Calculated properties

Calculations on Ti on C's site in 4H-SiC (P63mc) (4H polytype, hexagonal (h) C site, charge +2, Ti relaxed off the site, like an interstitial beside a vacancy, no free-carrier scattering, 1e20 defects/cm³, averaged over directions) with HSE06 (partly with r2SCAN force constants) + T-matrix and Boltzmann transport (remark: the same calculation in r2SCAN missed its lab check on dopants that give free carriers; the defect's scattering is probably a little low; from a small supercell, whose images affect the defect strongly) yield a reduction of the lattice thermal conductivity at 300 K of 65 % and an added thermal resistivity at 300 K of 3.9 m K/kW.